Calculated properties

Calculations on a Ga atom (bonded to 4 O; 3.65 Å from the defect) at an O vacancy holding one H (charge -1; as H on metal; the missing O was bonded to 2 In, 1 Ga and 1 Zn; nearest metals In at 1.9 Å, Ga at 1.9 Å, Zn at 2.0 Å, In at 2.7 Å and Ga at 3.6 Å) in non-crystalline InGaZnO4 formed by cooling at 270 kelvin per picosecond with HSE06 on r2SCAN geometries (remark: such values missed their lab check; a learned potential made the glass; it may ionize in a larger cell; metals trap two of the electrons, and in HSE06 such forms are almost never as stable as charge +1) yield a quadrupole coupling C_Q of ⁷¹Ga of -15.7 MHz.